* InBPSb in R3m: DFT (r2SCAN) formation energy per atom 0.21 eV/atom